bare Mo(110) surface, C atom (bonded to H and 2 C, and to 2 Mo of the surface; one of 2 alike) of intact adsorbed RuCp2, coverage 0.89 per nm² by RPBE ΔSCF on r²SCAN+rVV10 geometries (remark: not checked against measurements; partly dissociated, with a bond stretched by over 18%) → work-function-corrected C 1s BE shift (adsorbate-free surface Φ added) relative to C bonded to H, 2 C and Ru in gas-phase Ru(C5H5)2 -1.39 eV